According to PBEsol, a lithium aluminum bromide(1 0 0) slab (Cmmm) (4.2 Å film) has a mean distance to the nearest neighbour of 2.543 Å, a distance between the film's outermost nuclei of 3.550 Å and a shortest distance between two atoms of 2.509 Å.
According to PBE, a Sr2TiNbO6(1 0 0) slab (I4/m) (8.5 Å film) has a mean distance to the nearest neighbour of 2.051 Å, a distance between the film's outermost nuclei of 7.694 Å and a shortest distance between two atoms of 1.788 Å.
According to PBEsol, the (0 0 1) facet of karrooite (magnesium dititanate) (5.0 Å film) has an ionization energy of 5.99 eV.
At the AM05 level, tantalum replacing chromium (TaCr) in chromium disilicide (I4/mmm) (1 in 9) shows a density of states within about 0.4 eV of the Fermi level of 0.237 states/eV per atom.
At the r²SCAN level, the (11-20) surface of InAlO3 (R3m) (6.5 Å film) shows an ionization energy of 6.72 eV.
At the MACE-MPA-0 (machine-learned potential) level, a WMoN2(1 0 0) slab (Imm2) (4.3 Å film) shows a surface energy of 2.09 J/m2.
At the PBEsol level, Ge2Si5C5 (Cm) shows a computed band gap of 0.00 eV.
At the PBEsol level, bismuth replacing sulfur (BiS) in a sheet of In6TeSe3S2 (1 in 6) shows a substitution energy of 2.22 eV.
According to SevenNet-0 (machine-learned potential), LaNi2Si (R-3m) has an energy of formation of -0.67 eV/atom.
According to PBE, Mn substituting for Fe (13-fold site) in Fe2P (P4/nmm) (12.5% Mn) has a density of states within about 0.4 eV of the Fermi level of 0.965 states/eV per atom, a spin polarisation near the Fermi level of -54.04 %, a net spin moment of the cell of 12.17 μB and a largest spin moment on one atom of 2.434 μB.
At the LDA level, a sheet of NiPO3 (C2/m) (1 layer) (remark: not the ground state) shows an electron affinity of 6.93 eV.
At the PBEsol level, a neutral tungsten vacancy (VW) in Nb2WCN2 (Amm2) (30-atom cell, from the pure elements) shows a defect formation energy of 2.02 eV.